formula; space group; case; functional; remark; result
anatase titanium dioxide; I41/amd, #141; Fe incorporated on the Ti sublattice, net magnetization 4 μB (q = 0), 5 μB (q = -1); HISS; "the host also self-traps holes; from an extrapolated curve; such barriers missed their lab check, and real ones can be far lower"; classical capture barrier from the configuration-coordinate curves (hole capture at charge -1) 0.00 eV
first transition state in the aqueous cleavage of the Si-N bond of Si(OSiH3)2(NH2)-NHSiH3 (a cluster model of silicon oxynitride) by two HF; -; "3 further explicit waters, etchant at 1 mol/L, its parts already together, associative path; at this point: Si-F forms and H transfer"; B3LYP-D4/C-PCM; -; "Si-N distance (bond to the leaving group) 1.695 Å; magnitude of the imaginary frequency 135 cm-1; Si-F distance (forming bond) 2.238 Å; angle between the forming bond and the bond to the leaving group 81 degrees"
In-Ga-O in the amorphous phase (In:Ga at. ratio 1:5); -; "O atom (bonded to 3 Ga; 3.16 Å from the defect) at an O vacancy (charge 0; the missing O was bonded to 3 Ga; nearest metals Ga at 1.4 Å, Ga at 1.8 Å, Ga at 2.2 Å, Ga at 3.4 Å and Ga at 3.4 Å)"; HSE06 on r2SCAN geometries; "such values missed their lab check; a learned potential made the glass"; quadrupole coupling C_Q of ¹⁷O 4.14 MHz
GeS2 in the amorphous state; -; reaction S-S + H2O → S-OH + H-S of one molecule with one S-S bond, single bond picked as typical, 2.06 Å, attacked S with S/Ge neighbour counts 1/1, leaving S with S/Ge counts 1/1, angle 102° to the bond; r2SCAN+rVV10; "barely checked against measurements; a learned potential made the glass; probably about 0.2 eV too low, to judge by coupled cluster on molecules; the highest of 2 saddles"; "transition-state energy (relative to the free gas and the empty glass) 2.59 eV; activation barrier (from the molecule's lowest state beside the bond) 2.94 eV"
proton dissociation step [Pd(C2H7NO)(H2O)2]^2+ <=> [Pd(C2H6NO)(H2O)2]^+ + H^+ in water; -; ligand, in any protonation state: ethanolamine; PBE0-D3(BJ)/SMD//B3LYP-D4 with no outer waters and a literature proton hydration energy; "the same calculation in ωB97M-V/SMD missed its lab check; the method's mean absolute error on like measurements is 4.1 log units"; pKa at 25 °C 0.9
gas-phase reaction of (η5-C5H5)Rh(CO)2 with CH3CH2OH to form Rh(CH3CH2O)(CO)2 and C5H6; -; -; CCSD(T)//ωB97X-D3(BJ); the same calculation in ωB97M-V missed its lab check on transition metals' reaction enthalpies; reaction enthalpy at 298 K 156.5 kJ/mol
Pd2Al3; P-3m1; free-standing 2.06 nm thick (0001) film, 20 atomic layers, both faces Al-terminated and cut 1.02 Å above the next Pd layer, 300 K, current along [1-100]; r2SCAN; not checked against measurements; "ballistic conductance per width 13.6 G₀/nm; ballistic conductance per cross-sectional area 0.511 ×10¹⁵ S/m²; ratio to the bulk's ballistic conductance per area 0.934; ratio to the bulk's conductivity (at the same constant relaxation time) 0.971"
Si vacancy near the Al2O3/Si(001) interface; -; 8.6 Å into the Si from interface 2, the lower (001) face of Si against Al2O3, at a site bonded to 4 Si, Fermi level at the VBM of Si, against Si; HSE06; "one site in one model; not converged with the cell's size; not checked against measurements"; formation energy (charge -3) 7.18 eV
amorphous indium gallium zinc oxide with an atomic ratio of In:Ga:Zn = 3:1:2; -; O atom (neighbours In at 2.12 Å (which has 5 O), Zn at 2.15 Å (4 O), In at 2.17 Å (6 O), In at 2.29 Å (6 O)), pristine structure from quench run 6, 1 eV line broadening, absolute energy scale set by the measured peak of ZnO; r2SCAN with a full core hole; "such values missed their lab check; a learned potential made the glass"; "onset of the O K-edge absorption (where the cross-section reaches 0.25 Mb) 531.51 eV; centroid of the O K-edge absorption (over 528 to 548 eV) 538.15 eV; peak energy of the O K-edge absorption (1st of 2 peaks) 532.9 eV; peak energy of the O K-edge absorption (2nd of 2 peaks) 539.3 eV"
dissociation of adsorbed CH3CH2I into C2H5* and I* on Ru(0001) bearing 1.3 hexafluoroacetylacetonate per nm²; -; 1.59 nm² cell, hfac: hexafluoroacetylacetonate; rev-vdW-DF2; further bonds break past the saddle; "C-I distance in the transition state (breaking bond) 2.69 Å; magnitude of the transition state's imaginary frequency (rigid slab) 66 cm-1; net Bader charge on the adsorbate in the transition state 0.12 e; zero-point correction to the forward barrier -0.10 eV"
am-InGaZnO4 with a surface OH concentration of 6.9 per nm²; -; "Sn atom (in C2H7OSn; bonded to O and 2 C, and to O of the surface) of the adsorbed product of the step O-SnMe3* + H2O → O-SnMe2(OH)* + CH4 (earlier: SnMe4 binds at O-H and loses Me as CH4), surface concentration Γ = 0.86 nm⁻²"; r2SCAN+rVV10; "one small patch, and a learned potential made the glass; the surface is metastable, as it has a lower form; the product may have lower forms"; "bond length Sn-O 1.98 Å; shortest bond length Sn-C 2.12 Å; longest bond length Sn-C 2.13 Å; bond length Sn-O (to the surface) 2.03 Å; height above the adsorbate-free surface's top heavy atom 0.5 Å"
antipolar orthorhombic (Pbca) ZrO2 with Y on 6.25% of the cation sites and W on 3.12% of the cation sites; -; stress-free, one quasi-random Zr29Y2WO64 cell; r2SCAN; not checked against measurements; energy relative to the polar Pca21 phase -10.1 meV per formula unit